DFT results

cubic La(100)/Yb(100) interface by r2SCAN+rVV10 => ideal work of separation 1.55 J m-2, closest atomic contact across the interface 3.72 angstrom, contact potential difference 0.0655 eV
SrNb2O6(010)/c-BN(110) interface by r2SCAN+rVV10 => ideal work of separation 1.35 J m-2, closest atomic contact across the interface 1.46 angstrom, interface dipole -1.85 eV
SrGa4(103)/Cu(111) interface, lattice match 2 by r2SCAN+rVV10 => ideal work of separation 2.18 J m-2, closest atomic contact across the interface 2.34 angstrom, contact potential difference -0.908 eV
tetragonal YSi2(001)/Fe(100) interface by r2SCAN+rVV10 => ideal work of separation 4.10 J m-2, closest atomic contact across the interface 2.36 angstrom, contact potential difference 0.758 eV
LiGa(110)/AlSb(110) interface by r2SCAN+rVV10 (remark: this method failed a lab check: work of separation) => ideal work of separation 1.43 J m-2
SrNb4O6(001)/NbPd3(001) interface by r2SCAN+rVV10 => ideal work of separation 1.97 J m-2, closest atomic contact across the interface 2.13 angstrom, contact potential difference -1.43 eV
TiSe(10-10)/ScB12(100) interface by r2SCAN+rVV10 => ideal work of separation 1.98 J m-2, closest atomic contact across the interface 2.03 angstrom, contact potential difference -1.08 eV
TaN-terminated ε-Fe2N-type Ta2N(−12−11) covered by Sn(100) by r2SCAN+rVV10 => ideal work of separation 2.33 J m-2, θc 0 °, film–substrate separation 2.34 angstrom
HfS2(0001)/ThO2(111) interface by r2SCAN+rVV10 => ideal work of separation 0.370 J m-2, closest atomic contact across the interface 2.87 angstrom, interface dipole 0.176 eV
SrO(100)/monoclinic Al2O3(100) interface by r2SCAN+rVV10 => ideal work of separation 0.783 J m-2, closest atomic contact across the interface 1.90 angstrom, interface dipole -2.10 eV
P-1 HfZrO4(001) [baddeleyite (001)] on Cmc21 Zn2PN3(100) by r2SCAN+rVV10 => ideal work of separation 2.33 J m-2, closest atomic contact across the interface 1.92 angstrom, interface dipole 0.940 eV
Pd(111)/Nb2O5(100) interface by r2SCAN+rVV10 (remark: this method failed a lab check: work of separation) => ideal work of separation 1.27 J m-2
La2I5 bilayer by r2SCAN+rVV10 => W_sep 0.220 J m-2, tangential interface stiffness (Kt) 15.0 GPa/nm, vertical separation Δz from the lower layer's top atom to the upper layer's bottom atom 1.75 angstrom
Fe4N(100)/ZrSi2(010) interface by r2SCAN+rVV10 => ideal work of separation 5.45 J m-2, closest atomic contact across the interface 2.42 angstrom, contact potential difference -0.793 eV
Fm-3m NbN(100) on R-3m NaScO2(10-14), fit 2 by r2SCAN+rVV10 (remark: this method failed a lab check: work of separation) => ideal work of separation 0.666 J m-2
hexagonal La(0001)/HfSiO4(100) interface, lattice match 2 by r2SCAN+rVV10 (remark: this method failed a lab check: work of separation) => ideal work of separation 1.68 J m-2